DFT results

r2SCAN + one-dimensional multiphonon theory with HSE06 coupling run on ordered Hf0.5Zr0.5O2 in Pc, No. 7, hydrogen–magnesium defect pair (H(i)–Mg(Hf)), net magnetization 1 μB (q = -2), 0 μB (q = -3) (remark: one charge is never the lowest (negative U); the pair isn't bound at some charges; one vibration describes it poorly; such values missed their lab check badly, and real capture can be far faster) finished: direct multiphonon capture cross-section at 300 K (electron capture at charge -2) = 2.1e-23 cm²
r2SCAN on r2SCAN+rVV10 geometries run on p(2×2)-O/Ir(111) (0.25 ML, fcc hollow), N atom (bonded to 2 H and C, and to Ir of the surface; donating 2 H bonds to O) of intact adsorbed MeNH2, at a coverage of 0.98/nm² finished: Bader charge of N (ground state) = -1.14 e, Bader charge of N (with the core hole, counting its charge) = -1.25 e, adsorbate's gain of Bader electrons with the core hole (which overstates the charge transfer) = 0.41